Simulation summary

PBE0-D3(BJ) on r2SCAN+rVV10 geometries gives the reaction Si-C + HF → Si-F + H-C of one molecule with one Si-C bond in amorphous SiOCN with 11 at.% H (Si40O40N18C10H14 model) (one site picked for a low-lying product, d(Si–C) = 1.98 Å, attacked Si bound to 3 O + 1 C, leaving C to 2 H + 2 Si, ∠Si–C–X = 101°, 102°, 140°) (remark: the same calculation in r2SCAN+rVV10 missed its lab check on reaction energies; the glass is a bond-switching model) a reaction energy (from the free gas and the empty glass, negative if favourable) of -3.56 eV.
r2SCAN+rVV10 with HSE06 band edges gives a H dopant on a Se site in orthorhombic GeSe (under the most favourable growth conditions for the dopant, Δμ_H = -0.71 eV and Δμ_Se = -0.45 eV relative to the elemental phases) (remark: not checked against measurements) a formation energy with Fermi level at valence band top (charge +1) of 1.91 eV, a formation energy with Fermi level at valence band top (charge 0) of 2.75 eV, a formation energy with Fermi level at valence band top (charge -1) of 3.36 eV and a formation energy with Fermi level in mid gap of 2.59 eV.
a collision-limit estimate on PBE0-D3(BJ) gives the gas-phase reaction WCl5(NHtBu) → WCl5 + NHtBu (remark: not checked against measurements; spin-orbit coupling is treated only roughly) a log10 of an upper bound on the high-pressure rate constant in s⁻¹ (200 °C) of -2.7, a log10 of an upper bound on the high-pressure rate constant in s⁻¹ (300 °C) of 1.2 and a log10 of an upper bound on the high-pressure rate constant in s⁻¹ (400 °C) of 3.9.
RPBE-D3//r2SCAN+rVV10 gives C2H6 adsorbed on fluorinated monoclinic ZrO2(-111), with 18.0 F per nm² (coverage 0.75 per nm², intact) (remark: not checked against measurements; the surface is metastable, as it has a lower form) an adsorption energy (negative if bound) of -0.23 eV.
PBEsol on rescaled r2SCAN geometries gives a free-standing 0.55 nm diameter [001] nanowire of TiSi in Pnma (8 atoms per repeat, as Ti4Si4, 300 K, current along the wire) (remark: not checked against measurements; a lower magnetic state may have been missed; the density wasn't fully converged) a ballistic conductance (Fermi level shifted by -0.2 eV) of 0.175 G₀, a ballistic conductance (Fermi level shifted by -0.1 eV) of 0.540 G₀, a ballistic conductance (Fermi level shifted by +0.1 eV) of 1.25 G₀ and a ballistic conductance (Fermi level shifted by +0.2 eV) of 2.62 G₀.
r²SCAN predicts that an In atom (neighbours O at 2.05, 2.07, 2.14, 2.17 and 2.32 Å; nearest metal Ga at 3.02 Å; 2.72 Å from the defect) at interstitial H (charge +1; as a hydroxyl; nearest metals Zn at 2.3 Å, Zn at 2.4 Å, In at 2.7 Å, In at 2.8 Å and Ga at 2.9 Å) in amorphous InGaZnO_x (In/Ga/Zn molar ratio 4/2/3) (remark: not checked against measurements; a learned potential made the glass; the structure isn't a minimum in HSE06; includes a lasting rearrangement of the glass; without the cell's charged background, about 0.2 eV higher per unit of positive charge; with the core hole its sign may differ) has an initial-state In 1s binding-energy shift (relative to its element's mean in the defect-free film) of 0.34 eV and an initial-state In 1s binding-energy shift (relative to the same atom without the defect) of 0.33 eV.
r2SCAN+rVV10 gives one In atom on free-standing pristine monolayer GaS (where it lands) (remark: this method missed its lab check) a distance from the sheet's mid-plane of 4.50 Å.
RPBE-D3//r2SCAN+rVV10 gives CH4 on a Si(100)-(2×1) slab whose dimer atoms each carry one H (coverage 0.85 × 10¹⁴ cm⁻², molecular state) (remark: not checked against measurements) an adsorption energy (negative if bound) of -0.13 eV.
r²SCAN gives a Ga atom (bonded to 4 O; 3.93 Å from the defect) at an O vacancy holding one H (charge +1; as H on metal; the missing O was bonded to 1 In, 1 Ga and 2 Zn; nearest metals Ga at 1.9 Å, In at 2.3 Å, Zn at 2.6 Å, Zn at 3.1 Å and In at 3.6 Å) in amorphous InGaZnO4 (remark: such values missed their lab check; a learned potential made the glass; includes a lasting rearrangement of the glass) a quadrupole coupling C_Q of ⁷¹Ga of 14.5 MHz and a field-gradient asymmetry η of 0.16.
DD-r2SCAN gives B on Si's site next to interstitial H in α-quartz SiO2 in P3221 (net spin 1 μB at charge +1 and 0 μB at charge 0) (remark: one vibration describes it poorly; such values missed their lab check) a Huang Rhys factor (charge +1, from the geometry of charge 0) of 35, an effective phonon energy (charge +1, along the +1/0 configuration coordinate) of 41 meV, a Huang Rhys factor (charge 0, from the geometry of charge +1) of 63, an effective phonon energy (charge 0, along the +1/0 configuration coordinate) of 33 meV and an emission width at 0 K (electron capture at charge +1) of 0.63 eV.
r²SCAN predicts that Zn migration by the interstitial mechanism in MoSi2 in I4/mmm has a Bader charge of Zn (in the lowest state) of -1.28 e, a magnetic moment of Zn (in the lowest state) of 0.0 μB, a relaxation volume (in the lowest state) of 18.9 Å³, a shortest Zn-Si distance (in the lowest state) of 2.15 Å and a shortest Zn-Mo distance (in the lowest state) of 2.57 Å.
ωB97M-V//ωB97X-D3(BJ) gives the gas-phase dissociation Si(iBu)Cl3⁻ → Si(iBu)Cl2 + Cl⁻ (remark: not checked against measurements) a dissociation energy at 0 K of 1.55 eV.
r2SCAN+rVV10//rev-vdW-DF2 gives the reaction 17 NiSi(s) + Ni(tmeda)Cl2(g) → 9 Ni2Si(s) + 1/2 Si3N4(s) + 6 SiC(s) + 1/2 SiCl4(g) + 8 H2(g) (tmeda: tetramethylethylenediamine) (remark: this method missed its lab check, putting depositions too far uphill) an electronic reaction energy of -4.20 eV, a reaction free energy with each gas at 1 bar (200 °C) of -10.15 eV, a reaction free energy with each gas at 1 bar (300 °C) of -11.03 eV and a reaction free energy with each gas at 1 bar (400 °C) of -11.90 eV.
r2SCAN+rVV10 gives a wurtzite-phase Al0.75Sc0.25N (0001) layer between two grounded N-terminated ZrN (111) contacts (8 cation planes thick, ordered alloy with zigzag chains of the rarer cation, rock-salt ZrN strained to fit the film, single domain, planes counted from the interface that the polarization points away from) (remark: not checked against measurements; an electrode reconstructed; an interface reacted) an out-of-plane polar cation-anion offset in cation plane 1 of 0.40 Å, an out-of-plane polar cation-anion offset in cation plane 2 of 0.53 Å, an out-of-plane polar cation-anion offset in cation plane 3 of 0.52 Å, an out-of-plane polar cation-anion offset in cation plane 4 of 0.53 Å, an out-of-plane polar cation-anion offset in cation plane 5 of 0.53 Å and an out-of-plane polar cation-anion offset in cation plane 6 of 0.53 Å.
rev-vdW-DF2//r2SCAN+rVV10 predicts that bis(cyclopentadienyl)ruthenium adsorbed on a full inhibitor layer of pyridine (bound by pyridine → C5H4N* + ½ H2; 4.5 per nm²) on pristine TiN(100) (in-plane cell area 1.78 nm²) (remark: not checked against measurements) has a molecular adsorption energy (negative if bound) of -0.54 eV.
r2SCAN on rescaled PBEsol geometries gives a freestanding 0.73-nm-thick (110)-oriented thin film of Co in Fm-3m (6-layer slab) (remark: not checked against measurements) an excess energy over the bulk crystal (0 K) of 0.494 eV/atom and an excess energy per nominal surface area (0 K) of 2.72 J/m².
PBE0-D3(BJ)//ωB97X-D3(BJ) predicts that the gas-phase dissociative ionization e⁻ + InMe2(NHMe) → InMe(NHMe)⁺ + CH3 + 2 e⁻ (remark: not checked against measurements) has a thermochemical threshold energy at 0 K of 8.76 eV.
r²SCAN gives an O atom (bonded to 1 In and 3 Zn; 2.22 Å from the defect) at interstitial H (charge +1; as a hydroxyl; nearest metals Zn at 2.3 Å, Zn at 2.4 Å, Zn at 2.5 Å, Zn at 2.6 Å and Zn at 2.7 Å) in a-InZnO (In:Zn = 1:3) (remark: not checked against measurements; a learned potential made the glass; without the cell's charged background, about 0.2 eV higher per unit of positive charge; with the core hole its sign may differ) an initial-state O 1s binding-energy shift (relative to its element's mean in the defect-free film) of -0.35 eV and an initial-state O 1s binding-energy shift (relative to the same atom without the defect) of 0.05 eV.
r2SCAN+rVV10 gives the reaction OH* + aniline → NHPh* + H2O (surface group's replacement) on hexagonal wurtzite ZnO(0001) surface hydroxylated with 5.6 bridge-bonded OH per nm² (in-plane supercell area 1.08 nm²) (remark: the polar slab has an unscreened field; the product isn't quite the equation's) a length of the new Zn-N bond in the product of 1.98 Å.
r²SCAN predicts that an O interstitial located at the Sigma 11 (113)[1-10] symmetric tilt boundary in fluorite CoSi2 (0.94 nm² per solute atom) (remark: not checked against measurements; the host has moments that may be an artifact; the fracture surfaces are metastable) has a Rice-Wang change in the work of separation per solute atom (negative if embrittling) (solute left where the cleavage finds it) of 0.21 eV, a change in the work of separation per area (solute left where the cleavage finds it) of 0.04 J/m² and a free-surface segregation energy from an interstitial site in bulk CoSi2 (negative if bound) (solute left where the cleavage finds it) of -0.95 eV.
r²SCAN predicts that P trapped at a vacancy in Mo in Im-3m (remark: not checked against measurements) has a log10 of the vacancies per host atom needed to trap half of the P (100 °C) of -94.4, a log10 of the vacancies per host atom needed to trap half of the P (400 °C) of -52.7 and a log10 of the vacancies per host atom needed to trap half of the P (800 °C) of -33.4.
TASK predicts that near-interface V_N, Si3N4 on the polar faces of GaN (d = 6.0 Å from interface 2 into GaN, (000-1) N-face of GaN abutting Si3N4, NN: 4 Ga) (remark: one site in one model; the same calculation in HSE06 missed its lab check) has an effective correlation energy U (charge +2) of -0.11 eV, an effective correlation energy U (charge +1) of 2.91 eV and an effective correlation energy U (charge 0) of 0.08 eV.
HSE06 predicts that a Si dangling bond (backed by three Si, a centre of the Pb family) near the interface of Si2N2O on Si(001) (0.8 Å into the Si from interface 1, total charge 0, reaction: Si-H + HF → Si-F + H2) (remark: one path at one site in one model; an end point may not be fully relaxed; more than one step, with one saddle converged; not checked against measurements) has an energy of the transition state relative to the neutral passivated site alone and HF in the gas of 1.21 eV.
r²SCAN predicts that P on Al's site in alpha-Al2O3 in R-3c (charge +2, C3 symmetry) has a mean distance from P to 3 O neighbours (for the defect's P) of 1.687 Å and a net spin moment of 0 μB.
HSE06 on r2SCAN+rVV10 geometries gives AlN (wurtzite), Lu content 16.7% of cation sites (film orientation (0001), -1% biaxial strain, single quasi-random Al40Lu8N48 supercell, lowest unconstrained path located for switching 48 formula units) (remark: not checked against measurements) a switching barrier of 66.2 meV per formula unit.
r2SCAN+rVV10 gives a polar o-phase (Pca21) HfO2 (100) film with 6 layers of metal ions and vacuum on both sides (bare 2×1 slab, polar axis along c) (remark: not checked against measurements) a mean cation Bader charge in cation layer 1 (counted from the surface, mean of both faces) of 2.59 e, a mean cation Bader charge in cation layer 2 (counted from the surface, mean of both faces) of 2.65 e and a mean cation Bader charge in cation layer 3 (counted from the surface, mean of both faces) of 2.66 e.
HSE06 predicts that wurtzite AlN with As on 8.33% of the anion sites (stress-free, Al48N44As4 cell, single domain) (remark: not checked against measurements) has a piezoelectric constant e33 of 1.40 C/m², a piezoelectric constant e31 of -0.45 C/m², a piezoelectric constant e15 of -0.29 C/m² and a piezoelectric constant e31,f of a clamped film of -0.82 C/m².
r2SCAN+rVV10//rev-vdW-DF2 predicts that iodine abstraction from adsorbed Al(Me-amd)I by the aluminum/rhodium-terminated (110) face of RhAl to leave Al(Me-amd) and I on the surface (Me-amd: N,N'-dimethylacetamidinate) (remark: the same calculation in rev-vdW-DF2 missed its lab check; a pose with a barely broken bond is lower) has an activation barrier from the adsorbed reactant of 0.00 eV.
r2SCAN ΔSCF on r2SCAN+rVV10 geometries predicts that a C atom (in C3H9HfO3; bonded to 3 H and O; one of 3 alike) of the adsorbed product of the step N-H* + Hf(OMe)4 → N-Hf(OMe)3* + MeOH on (0001) surface of β-Si3N4 with NH2 and NH coverages of 6.0 and 6.0 nm⁻² (surface concentration Γ = 0.67 nm⁻²) (remark: not checked against measurements; the product may have lower forms) has a core-level C 1s binding-energy shift (relative to C bonded to 3 H and O in gaseous Hf(OMe)4) of -1.99 eV, an initial-state part of the C 1s shift (relative to C bonded to 3 H and O in gaseous Hf(OMe)4) of -0.99 eV and a final-state (screening) part of the C 1s shift (relative to C bonded to 3 H and O in gaseous Hf(OMe)4) of -1.00 eV.
ωB97M-V with measured sublimation enthalpies gives the reaction Ru(cod)(CO)3(g) + 8 (CH3)2NNH2(g) → Ru(s) + 8 CH3NCH2(g) + 8 HCN(g) + 3 CO(g) + 14 H2(g) (cod: 1,5-cyclooctadiene) (remark: this method missed its lab check) a reaction enthalpy at 298 K of 12.37 eV.
r2SCAN+rVV10 predicts that rutile-phase TiO2 with 1 substitutional Hf on the Ti sublattice per 16-formula-unit supercell (stress-free, space group Fmmm, the ideal rutile cell's axes a ≤ b) (remark: this method missed its lab check; functionals disagree on whether it's polar; undoped rutile TiO2 comes out much too soft) has a soft-mode frequency along a of 28 cm-1, a soft-mode frequency along b of 28 cm-1, a soft-mode frequency along c of 38 cm-1, a soft-mode share of the ionic permittivity along a of 0.49, a soft-mode share of the ionic permittivity along b of 0.49 and a soft-mode share of the ionic permittivity along c of 0.70.
RPBE on rescaled r2SCAN geometries gives a free-standing 0.21 nm thick (100) film of Cu3Al in Pmmn (with the a axis shorter than b, 1 atomic layer, 300 K, current along [010]) (remark: not checked against measurements) a ballistic conductance per width of 3.30 G₀/nm, a ballistic conductance per cross-sectional area of 1.19 ×10¹⁵ S/m², a ratio to the bulk's ballistic conductance per area of 1.25 and a ratio to the bulk's conductivity (at the same constant relaxation time) of 1.19.